sapphire (Al2O3), nitrogen replacing oxygen neighboring carbon replacing aluminum, charge 0, atom: N with 1 C at 1.29 Å and 3 Al at 1.94 to 2.14 Å, part of the defect by HSE06 ΔSCF on r2SCAN geometries (remark: such values missed their lab check) → core-level N 1s binding-energy shift (relative to N on O's site at charge -1) 3.40 eV
clean RuAl(110), surface Ru atom (bonded to 6 Al and 4 Ru, and to F of the adsorbate; level with the adsorbate-free surface's top heavy atom; one of 2 alike) beside reacted SiF4 (split into F3Si (on Ru) and F (on Al and Ru)), coverage 1.00 per nm² by r2SCAN on r2SCAN+rVV10 geometries (remark: other products may be lower) → Bader charge of Ru (ground state) -1.46 e, Bader charge of Ru (with the core hole, counting its charge) -1.34 e
diamond-cubic Ge (space group Fd-3m), vacancy neighboring substitutional bismuth, net spin 2 μB at charge -1 and 1 μB at charge -2 by HISS (remark: the spin is unsure; from an extrapolated curve; such barriers missed their lab check, and real ones can be far lower) → classical capture barrier from the configuration-coordinate curves (electron capture at charge -1) 0.30 eV, classical capture barrier from the configuration-coordinate curves (hole capture at charge -2) 0.76 eV
CH2CHCCH on the (111) surface of copper by rev-vdW-DF2 (remark: this method missed its lab check on binding energies) → harmonic free energy of adsorption at 10 Pa (200 °C) -0.10 eV, harmonic free energy of adsorption at 10 Pa (300 °C) 0.17 eV, harmonic free energy of adsorption at 10 Pa (400 °C) 0.44 eV
a-InGaZnO (In:Ga:Zn = 2:2:1), Ga atom (bonded to 6 O; 3.81 Å from the defect) at interstitial H (charge -1; as H on metal; nearest metals Ga at 1.7 Å, Zn at 1.8 Å, Zn at 2.7 Å, Ga at 3.0 Å and Ga at 3.1 Å) by r2SCAN (remark: such values missed their lab check; a learned potential made the glass; usually not the lowest form at this charge) → quadrupole coupling C_Q of ⁷¹Ga -5.6 MHz, field-gradient asymmetry η 0.43
gas-phase electron–Mg(SiH3)Cl collision process yielding the Mg(SiH3)⁺ fragment ion, a neutral Cl atom and 2 free electrons by PBE0-D3(BJ)//ωB97X-D3(BJ) (remark: not checked against measurements) → thermochemical threshold energy at 0 K 11.27 eV
a free-standing (110) film of 8 cation layers cut from polar orthorhombic (Pca21) Hf0.5Zr0.5O2, polar axis c, Hf and Zr in alternate planes, with 2 H2O taken up on each face per 37 Å² cell by r2SCAN+rVV10 (remark: not checked against measurements; sensitive to the arrangement of H) → spacing between cation layers 7 and 8 (counted from the face with the higher vacuum level) 1.581 Å
Si dangling bond (backed by two O and one Ge) with added F near the interface of SiO2 on Ge(001), 1.1 Å into the amorphous SiO2 from interface 2 by HSE06 (remark: one site in one model; the site was built around H, so may be tight; a lower structure may be missing; not checked against measurements) → binding energy (positive if bound) relative to interstitial F 7.1 Å into the Ge (Fermi level at the VBM of Ge) 2.65 eV, binding energy (positive if bound) relative to interstitial F 7.1 Å into the Ge (Fermi level at mid-gap of Ge) 2.98 eV, binding energy (positive if bound) relative to interstitial F 7.1 Å into the Ge (Fermi level at the CBM of Ge) 2.98 eV
4H-SiC (space group P63mc), chromium at an interstitial site by HSE06 (remark: a lower state may be missing; this method missed its lab check on levels) → emission width at 300 K (electron capture at charge +2) 0.44 eV
clean Cu2O(111) surface, ordered monolayer of the carboxylic acid C13H10O2 (R-COOH → RCOO* + H*, R = biphenyl-4-yl, H* on a surface anion), 4.84 molecules per nm², 3 per cell by BEEF-vdW on rev-vdW-DF2 geometries (remark: not checked against measurements; a non-stoichiometric surface may be more stable; not every molecule is bonded to the surface; protons moved, so the layer isn't quite the equation's product; includes a rearrangement of the surface) → reaction energy per molecule (from the uncoated surface and the gas, negative if favourable) -1.46 eV
InGaZnO4 (space group P2/m), tin replacing indium neighboring magnesium replacing zinc, Ga and Zn ordered in rows, charge +1, on the In site with 6 O at 2.17 to 2.23 Å, atom: Mg with 5 O at 1.96 to 2.19 Å, part of the defect by HSE06 ΔSCF on r2SCAN geometries (remark: such values missed their lab check, which had only other elements; the frozen core may make Mg's shifts 10 to 20% too large) → core-level Mg 2p binding-energy shift (relative to Mg on Zn's site at charge 0) 0.32 eV
fcc Ir (space group Fm-3m), r2SCAN structure by r2SCAN + Boltzmann transport with a constant relaxation time (remark: this method missed its lab check on Hall coefficients for a constant mean free path; the mean Hall coefficient's sign depends on the scattering that is assumed) → ordinary weak-field Hall coefficient at 295 K (negative if electron-like) 0.377 ×10⁻¹⁰ m³/C
the gas-phase dissociative ionization e⁻ + Pt(OH) → Pt + OH⁺ + 2 e⁻ by B2GP-PLYP-D3(BJ)//ωB97X-D3(BJ) (remark: not checked against measurements; a ground state's spin is unsure) → thermochemical threshold energy at 0 K 15.92 eV
gas-phase reaction InMe2(NEtMe) → InHMe2 + MeN=CHMe by PBE0-D3(BJ) (remark: not checked against measurements) → reaction enthalpy at 298 K 97.2 kJ/mol, reaction entropy at 298 K and 1 bar 165 J/(mol K)
orthorhombic Pca2_1 Hf0.5Zr0.5O2 with Al and Si on 6.25% and 3.12% of the cation sites and compensating V_O on 1.56% of the O sites, stress-free, one quasi-random Zr15Hf14Al2SiO63 cell by HSE06 (remark: not checked against measurements; the polar phase is strongly distorted; uncertain, as one strain is very soft) → Hill bulk modulus 177 GPa, Hill shear modulus 72 GPa
bond scission of adsorbed HCO that gives CH* and O* on platinum (111) by RPBE//rev-vdW-DF2 (remark: not checked against measurements) → reaction energy (each species adsorbed separately) 0.67 eV